Q: What does DFT-LDA give for Sc₇Cl₁₀ (heptascandium decachloride) (C2/m, No. 12) ((001)-plane biaxial strain: -1.5%)?
A: The density of states within about 0.4 eV of the Fermi energy is 0.589 states/eV per atom.

Task: estimate the DFT (PBEsol) result for TiCo6Si6 (P6/mmm).
Answer: density ρ 6.391 g/cm³, mean distance to the closest neighbouring atom 2.340 Å, unit cell dimension a 4.805 Å, c 7.407 Å and mean first-shell distance ⟨R⟩ for the Si site 2.381 Å

Task: estimate the RPBE result for LuVS₄ (I4₁/amd, No. 141).
Answer: hole effective mass (harmonic mean over directions) 1.175 m_0

Task: estimate the PET-OMat-S (machine-learned potential) result for Si₃CGe₂ (P3m1, No. 156) ((0001)-plane biaxial strain: +0.75%).
Answer: strain energy 1.162 meV per atom and average in-plane normal stress (+ tensile, − compressive) 1.344 GPa

Q: What does PW91 give for NbOS (Cmmm)?
A: The density of states within about 0.2 eV of the Fermi energy is 0.506 states/eV per atom.

Task: estimate the DFT (PBE) result for B2 nickel monoaluminide (-1% uniaxial deformation along [110]).
Answer: density ρ 5.897 g/cm³, mean distance to the closest neighbouring atom 2.495 Å, minimum first-shell distance around Ni 2.495 Å, maximum distance from Ni to its first-shell neighbors 2.510 Å and mean strain normal to the load axis 0.282 %
Experiment gives unstrained NiAl (Pm-3m) a density of 5.86 g/cm³.

Q: What does DFT (PBE) give for TiPtSi (Pnma, No. 62) ((001)-plane biaxial strain: -0.8%) (remark: without LO-TO splitting)?
A: The highest-frequency Γ mode without LO–TO splitting is 437 cm⁻¹.

Q: What does DFT (PBE) give for CdC₆ (P6/mmm, No. 191) (P = 3 GPa)?
A: The unit cell dimension a is 4.253 Å, the c is 6.405 Å, the density ρ is 3.053 g/cm³, the mean distance to the closest neighbouring atom is 1.714 Å, the minimum first-shell distance around C is 1.416 Å and the maximum distance from C to its first-shell neighbors is 1.420 Å.